Simulation summary

Task: estimate the r2SCAN meta-GGA result for Mg2CdSn2Te5 (R3m).
Answer: atomic volume 38.1 Å³/atom

Task: estimate the HSE06 hybrid DFT result for Ca2ZnO2Br2 (C2/m).
Answer: atomic volume 19.8 Å³/atom

Task: estimate the MACE-MPA-0 (machine-learned potential) result for Mg3PtCu2 (P4/mmm).
Answer: wavenumber of the lowest-lying optical phonon at the Brillouin zone centre (negative if imaginary) 84.80 cm-1

Task: estimate the MS-B86bl result for TiSi3C4 (P3m1) (+1.6% uniaxial strain along [0001]).
Answer: elastic strain energy 3.707 meV atom⁻¹ and tension-positive uniaxial stress 6.742 GPa